crystal	space group	theory	remark	magnetic moment [μB per atom]
MnZn2	#227	r2SCAN	-	0.00
Ni2B	P6222	r2SCAN	-	0.00
Zn2WO5	P21/c	r2SCAN	-	0.00
MnOs2O6	#162	r2SCAN+U	the magnetic order is undecided	0.11
MnCo3Ga12	#38	r2SCAN	-	0.12
InSnSiN3	P3m1	r2SCAN+rVV10	-	0.00
NaSbBrF3	R-3	r2SCAN	-	0.00
RhZrSbSe5	#6	r2SCAN+rVV10	-	0.00